First-principles data

Hf$_2$SnO$_2$S$_4$ (space group P-3m1) by r2SCAN+rVV10 => crystal density 6.23 g/cm³, energy above the convex hull of competing phases 51 meV/atom, cohesive energy (E$_{coh}$) 5.90 eV per atom